Calculated properties

CdI2-type MnI$_2$
functional: r²SCAN+U+rVV10
electron occupation of the 3d subshell per manganese atom: 5.2
barycentre of the filled part of the Mn 3d band referenced to the valence band edge E$_v$: -3.92 eV
electron occupation of the 5p subshell per iodine atom: 5.5
barycentre of the filled part of the I 5p band referenced to the valence band edge E$_v$: -2.02 eV

C$_7$H$_9$NO$_3$ [No. 14]
functional: r²SCAN+rVV10
electron occupation of the 2p subshell per carbon atom: 2.7
barycentre of the filled part of the C 2p band referenced to the valence band edge E$_v$: -4.86 eV
electron occupation of the 1s subshell per hydrogen atom: 0.6
barycentre of the filled part of the H 1s band referenced to the valence band edge E$_v$: -6.72 eV
electron occupation of the 2p subshell per oxygen atom: 4.7
barycentre of the filled part of the O 2p band referenced to the valence band edge E$_v$: -3.58 eV

Cs$_2$Ga$_3$(As$_3$O$_{10}$)(AsO$_4$)$_2$ [No. 15]
functional: r²SCAN
electron occupation of the 5p subshell per cesium atom: 6.0
barycentre of the filled part of the Cs 5p band referenced to the valence band edge E$_v$: -5.59 eV
electron occupation of the 4s subshell per gallium atom: 0.5
barycentre of the filled part of the Ga 4s band referenced to the valence band edge E$_v$: -6.55 eV
electron occupation of the 4p subshell per gallium atom: 0.8
barycentre of the filled part of the Ga 4p band referenced to the valence band edge E$_v$: -4.27 eV

potassium scandium neptunium sulfide K$_3$Sc$_2$NpS$_6$ [No. 12]
functional: r²SCAN
electron occupation of the 3p subshell per potassium atom: 6.0
barycentre of the filled part of the K 3p band referenced to the valence band edge E$_v$: -14.57 eV
electron occupation of the 3d subshell per scandium atom: 1.5
electron occupation of the 6d subshell per neptunium atom: 2.0
electron occupation of the 5f subshell per neptunium atom: 4.2
barycentre of the filled part of the Np 5f band referenced to the valence band edge E$_v$: -0.35 eV

MnGaIrO6 [C2/c]
functional: r²SCAN+U
electron occupation of the 3d subshell per manganese atom: 4.8
barycentre of the filled part of the Mn 3d band referenced to the valence band edge E$_v$: -3.98 eV
electron occupation of the 4s subshell per gallium atom: 0.5
barycentre of the filled part of the Ga 4s band referenced to the valence band edge E$_v$: -6.48 eV
electron occupation of the 4p subshell per gallium atom: 0.6
barycentre of the filled part of the Ga 4p band referenced to the valence band edge E$_v$: -5.08 eV

Ba$_{12}$Rh$_2$Ag$_5$ intermetallic [No. 12]
functional: r²SCAN
electron occupation of the 5p subshell per barium atom: 6.0
centroid of the occupied Ba 5p PDOS (E$_F$ = 0): -14.43 eV
electron occupation of the 4d subshell per rhodium atom: 9.1
centroid of the occupied Rh 4d PDOS (E$_F$ = 0): -1.91 eV
electron occupation of the 4d subshell per silver atom: 9.9
centroid of the occupied Ag 4d PDOS (E$_F$ = 0): -5.05 eV

Nb$_2$VSn intermetallic [No. 131]
functional: r²SCAN
electron occupation of the 4d subshell per niobium atom: 4.4
centroid of the occupied Nb 4d PDOS (E$_F$ = 0): -1.95 eV
electron occupation of the 3d subshell per vanadium atom: 3.9
centroid of the occupied V 3d PDOS (E$_F$ = 0): -1.29 eV
electron occupation of the 5s subshell per tin atom: 1.2
centroid of the occupied Sn 5s PDOS (E$_F$ = 0): -8.43 eV

lithium lanthanum europium sulfide LiLaEuS$_3$ [No. 12]
functional: r²SCAN
electron occupation of the 3p subshell per sulfur atom: 4.8
centroid of the occupied S 3p PDOS (E$_F$ = 0): -3.61 eV

cesium sodium plutonium fluoride CsNaPuF$_6$ [No. 163]
functional: r²SCAN+U
electron occupation of the 5p subshell per cesium atom: 6.0
barycentre of the filled part of the Cs 5p band referenced to the valence band edge E$_v$: -5.84 eV
electron occupation of the 6d subshell per plutonium atom: 1.1
barycentre of the filled part of the Pu 6d band referenced to the valence band edge E$_v$: -3.63 eV
electron occupation of the 5f subshell per plutonium atom: 4.6
barycentre of the filled part of the Pu 5f band referenced to the valence band edge E$_v$: -1.14 eV

strontium scandium vanadium oxide Sr$_4$ScV$_3$O$_{12}$ [No. 139]
functional: r²SCAN+U
electron occupation of the 3d subshell per scandium atom: 1.3
barycentre of the filled part of the Sc 3d band referenced to the valence band edge E$_v$: -4.22 eV
electron occupation of the 3d subshell per vanadium atom: 2.9
barycentre of the filled part of the V 3d band referenced to the valence band edge E$_v$: -4.29 eV
electron occupation of the 2p subshell per oxygen atom: 5.0
barycentre of the filled part of the O 2p band referenced to the valence band edge E$_v$: -3.54 eV

LaCo$_2$Ru intermetallic [No. 160]
functional: r²SCAN
electron occupation of the 4d subshell per ruthenium atom: 7.4
centroid of the occupied Ru 4d PDOS (E$_F$ = 0): -2.52 eV

yttrium nickel selenide Y$_6$NiSe$_5$ [No. 12]
functional: r²SCAN
electron occupation of the 4d subshell per yttrium atom: 2.1
electron occupation of the 3d subshell per nickel atom: 8.8
centroid of the occupied Ni 3d PDOS (E$_F$ = 0): -2.13 eV
electron occupation of the 4p subshell per selenium atom: 4.7
centroid of the occupied Se 4p PDOS (E$_F$ = 0): -4.62 eV

calcium platinum gallium germanide CaPt$_2$GaGe [No. 129]
functional: r²SCAN
electron occupation of the 4s subshell per germanium atom: 1.5
centroid of the occupied Ge 4s PDOS (E$_F$ = 0): -9.44 eV
electron occupation of the 4p subshell per germanium atom: 3.1
centroid of the occupied Ge 4p PDOS (E$_F$ = 0): -4.10 eV

Au$_2$SbP$_2$ [No. 12]
functional: r²SCAN
electron occupation of the 5d subshell per gold atom: 9.6
centroid of the occupied Au 5d PDOS (E$_F$ = 0): -4.40 eV
electron occupation of the 5s subshell per antimony atom: 1.8
centroid of the occupied Sb 5s PDOS (E$_F$ = 0): -9.27 eV
electron occupation of the 5p subshell per antimony atom: 3.0
centroid of the occupied Sb 5p PDOS (E$_F$ = 0): -3.93 eV

nickel iridium selenide NiIrSe$_6$ [No. 2]
functional: r²SCAN
electron occupation of the 3d subshell per nickel atom: 8.8
barycentre of the filled part of the Ni 3d band referenced to the valence band edge E$_v$: -1.51 eV
electron occupation of the 5d subshell per iridium atom: 7.6
barycentre of the filled part of the Ir 5d band referenced to the valence band edge E$_v$: -3.21 eV
electron occupation of the 4p subshell per selenium atom: 4.2
barycentre of the filled part of the Se 4p band referenced to the valence band edge E$_v$: -3.64 eV

Ba$_4$GeI$_4$ [No. 12]
functional: r²SCAN+rVV10
electron occupation of the 5p subshell per iodine atom: 5.7
barycentre of the filled part of the I 5p band referenced to the valence band edge E$_v$: -4.18 eV

KMnPO$_3$F$_3$ [No. 14]
functional: r²SCAN+U
electron occupation of the 2p subshell per oxygen atom: 5.1
barycentre of the filled part of the O 2p band referenced to the valence band edge E$_v$: -3.51 eV
electron occupation of the 2p subshell per fluorine atom: 5.6
barycentre of the filled part of the F 2p band referenced to the valence band edge E$_v$: -4.41 eV

CaGa$_3$CmO$_7$ [No. 4]
functional: r²SCAN
Cm 5f electron count per atom (filled states): 7.1
centroid of the occupied Cm 5f PDOS (VBM set to zero): -0.67 eV
electron occupation of the 2p subshell per oxygen atom: 5.0
barycentre of the filled part of the O 2p band referenced to the valence band edge E$_v$: -2.31 eV

Ti$_3$VW intermetallic [No. 2]
functional: r²SCAN
electron occupation of the 3d subshell per titanium atom: 2.9
centroid of the occupied Ti 3d PDOS (E$_F$ = 0): -1.34 eV
electron occupation of the 3d subshell per vanadium atom: 3.9
centroid of the occupied V 3d PDOS (E$_F$ = 0): -1.45 eV
electron occupation of the 5d subshell per tungsten atom: 5.2
centroid of the occupied W 5d PDOS (E$_F$ = 0): -1.93 eV

Pt$_3$InGa$_2$ intermetallic [No. 11]
functional: r²SCAN
electron occupation of the 5d subshell per platinum atom: 9.0
centroid of the occupied Pt 5d PDOS (E$_F$ = 0): -3.58 eV
electron occupation of the 5s subshell per indium atom: 1.1
centroid of the occupied In 5s PDOS (E$_F$ = 0): -5.87 eV
electron occupation of the 5p subshell per indium atom: 1.9
centroid of the occupied In 5p PDOS (E$_F$ = 0): -3.93 eV

rubidium actinium tin chloride RbAcSn$_2$Cl$_8$ [No. 2]
functional: r²SCAN+rVV10
electron occupation of the 4p subshell per rubidium atom: 6.0
barycentre of the filled part of the Rb 4p band referenced to the valence band edge E$_v$: -9.47 eV
electron occupation of the 6d subshell per actinium atom: 1.5
electron occupation of the 5f subshell per actinium atom: 0.4
barycentre of the filled part of the Ac 5f band referenced to the valence band edge E$_v$: -2.06 eV
electron occupation of the 5s subshell per tin atom: 1.8

Sc3Co4P4 [Immm]
functional: r²SCAN
electron occupation of the 3d subshell per scandium atom: 2.1
centroid of the occupied Sc 3d PDOS (E$_F$ = 0): -2.90 eV
electron occupation of the 3d subshell per cobalt atom: 8.0
centroid of the occupied Co 3d PDOS (E$_F$ = 0): -2.01 eV
electron occupation of the 3p subshell per phosphorus atom: 3.8
centroid of the occupied P 3p PDOS (E$_F$ = 0): -4.74 eV

NbV$_4$Sn intermetallic [No. 216]
functional: r²SCAN
electron occupation of the 4d subshell per niobium atom: 4.5
centroid of the occupied Nb 4d PDOS (E$_F$ = 0): -1.75 eV
electron occupation of the 3d subshell per vanadium atom: 4.0
centroid of the occupied V 3d PDOS (E$_F$ = 0): -1.48 eV
electron occupation of the 5s subshell per tin atom: 1.3
centroid of the occupied Sn 5s PDOS (E$_F$ = 0): -8.63 eV

scandium rhodium zinc silicide Sc$_2$Rh$_5$ZnSi$_2$ [No. 127]
functional: r²SCAN
electron occupation of the 3p subshell per silicon atom: 2.8
centroid of the occupied Si 3p PDOS (E$_F$ = 0): -4.72 eV

C$_7$H$_8$BNO$_2$ [No. 19]
functional: r²SCAN+rVV10
electron occupation of the 2p subshell per carbon atom: 2.8
barycentre of the filled part of the C 2p band referenced to the valence band edge E$_v$: -4.57 eV
electron occupation of the 1s subshell per hydrogen atom: 0.7
barycentre of the filled part of the H 1s band referenced to the valence band edge E$_v$: -5.24 eV
electron occupation of the 2p subshell per boron atom: 1.4
barycentre of the filled part of the B 2p band referenced to the valence band edge E$_v$: -4.81 eV

Mn$_2$P$_4$O$_{13}$ [No. 20]
functional: r²SCAN+U
electron occupation of the 3d subshell per manganese atom: 4.8
barycentre of the filled part of the Mn 3d band referenced to the valence band edge E$_v$: -3.42 eV
electron occupation of the 3p subshell per phosphorus atom: 1.1
barycentre of the filled part of the P 3p band referenced to the valence band edge E$_v$: -6.00 eV
electron occupation of the 2p subshell per oxygen atom: 5.0
barycentre of the filled part of the O 2p band referenced to the valence band edge E$_v$: -3.43 eV

strontium manganese copper arsenide SrMnCuAs$_2$ [No. 119]
functional: r²SCAN
electron occupation of the 4p subshell per arsenic atom: 4.4
centroid of the occupied As 4p PDOS (E$_F$ = 0): -3.17 eV

ZnFeO(BO$_3$) [No. 26]
functional: r²SCAN+U
electron occupation of the 3d subshell per zinc atom: 9.9
barycentre of the filled part of the Zn 3d band referenced to the valence band edge E$_v$: -4.18 eV
electron occupation of the 3d subshell per iron atom: 5.6
barycentre of the filled part of the Fe 3d band referenced to the valence band edge E$_v$: -6.04 eV
electron occupation of the 2p subshell per boron atom: 1.0
barycentre of the filled part of the B 2p band referenced to the valence band edge E$_v$: -5.26 eV

CdSnBi2 [I-42d]
functional: r²SCAN+rVV10
electron occupation of the 4d subshell per cadmium atom: 10
centroid of the occupied Cd 4d PDOS (E$_F$ = 0): -9.04 eV
electron occupation of the 5s subshell per tin atom: 1.5
centroid of the occupied Sn 5s PDOS (E$_F$ = 0): -7.59 eV
electron occupation of the 5p subshell per tin atom: 2.4
electron occupation of the 6s subshell per bismuth atom: 1.8

Sr$_2$InGa intermetallic [No. 123]
functional: r²SCAN
electron occupation of the 4p subshell per gallium atom: 2.6
centroid of the occupied Ga 4p PDOS (E$_F$ = 0): -1.24 eV

lanthanum tungsten oxide La$_2$W$_2$O$_9$ [No. 2]
functional: r²SCAN
electron occupation of the 2p subshell per oxygen atom: 4.8
barycentre of the filled part of the O 2p band referenced to the valence band edge E$_v$: -2.27 eV

Ti$_3$TaSn$_2$ intermetallic [No. 65]
functional: r²SCAN
electron occupation of the 3d subshell per titanium atom: 3.0
centroid of the occupied Ti 3d PDOS (E$_F$ = 0): -1.54 eV
electron occupation of the 5d subshell per tantalum atom: 4.2
centroid of the occupied Ta 5d PDOS (E$_F$ = 0): -1.59 eV
electron occupation of the 5s subshell per tin atom: 1.3
centroid of the occupied Sn 5s PDOS (E$_F$ = 0): -8.32 eV